First-principles data

[rVV10] Te2O3F2 (P-1), +2% biaxial strain in the (001) plane, other dimensions held: energy relative to the unstrained cell = 3.030 meV/atom, mean in-plane stress, positive in tension = 1.545 GPa
[SCAN+rVV10] monoclinic Al2BaO4 (C2), -1.2% uniaxial strain along [001] (remark: doubtful): energy relative to the unstrained cell = 1.523 meV/atom, uniaxial stress, positive in tension = -2.582 GPa
[DFT-r2SCAN] rhombohedral CdCN2 (R-3m), -0.75% uniaxial strain along [11-20]: energy relative to the unstrained cell = 0.196 meV/atom, uniaxial stress, positive in tension = -0.633 GPa
[DFT-PBEsol] tetragonal Cu2MgGeTe4 (I-42m), +4.5% biaxial strain in the (001) plane, other dimensions held: energy relative to the unstrained cell = 35.53 meV/atom, mean in-plane stress, positive in tension = 4.117 GPa
[DFT (LDA)] L12 Fe3Pt (Pm-3m), +3% biaxial strain in the (111) plane, other dimensions held (remark: doubtful): energy relative to the unstrained cell = 42.63 meV/atom, mean in-plane stress, positive in tension = 9.620 GPa
[rigid-ion Morse (force field)] CaIrO3-type MgGeO3, +2% biaxial strain in the (010) plane, other dimensions held: energy relative to the unstrained cell = 12.07 meV/atom, mean in-plane stress, positive in tension = 9.796 GPa
[optPBE-vdW] tetragonal ZrHfSi2O8 (I-4), +2.4% biaxial strain in the (001) plane, other dimensions held: energy relative to the unstrained cell = 19.86 meV/atom, mean in-plane stress, positive in tension = 13.04 GPa
[MEAM (force field)] D022 VNi3 (I4/mmm), +0.75% biaxial strain in the (001) plane: energy relative to the unstrained cell = 1.414 meV/atom, mean in-plane stress, positive in tension = 2.445 GPa
[DFT-r2SCAN] Cd4HgS4Te (Imm2), -2% biaxial strain in the (001) plane: energy relative to the unstrained cell = 3.082 meV/atom, mean in-plane stress, positive in tension = -0.920 GPa
[PET-MAD-S 1.6+D3(BJ) (machine-learned potential)] monoclinic YClBr2 (C2/m), +2.25% biaxial strain in the (001) plane, other dimensions held: energy relative to the unstrained cell = 3.815 meV/atom, mean in-plane stress, positive in tension = 0.775 GPa
[MS2] rhombohedral LaSrPSe (R3m), -0.8% biaxial strain in the (0001) plane: energy relative to the unstrained cell = 1.324 meV/atom, mean in-plane stress, positive in tension = -0.881 GPa
[rVV10] GeBiTe3 (R-3), +3% uniaxial strain along [1-100]: energy relative to the unstrained cell = 3.422 meV/atom, uniaxial stress, positive in tension = 1.039 GPa
[DFT-PBEsol] BeTe (F-43m), -0.5% uniaxial strain along [001]: energy relative to the unstrained cell = 0.140 meV/atom, uniaxial stress, positive in tension = -0.381 GPa
[PET-OMat-S (machine-learned potential)] tetragonal Ti2Zr2GeSi (P4mm), -1% biaxial strain in the (001) plane: energy relative to the unstrained cell = 2.516 meV/atom, mean in-plane stress, positive in tension = -2.265 GPa
[LAK] cubic CuAgSb (F-43m), -4.5% biaxial strain in the (001) plane (remark: doubtful): energy relative to the unstrained cell = 20.16 meV/atom
[DFT-r2SCAN] ScGaZnO4 (R3m), +0.75% biaxial strain in the (0001) plane: energy relative to the unstrained cell = 1.207 meV/atom, mean in-plane stress, positive in tension = 2.253 GPa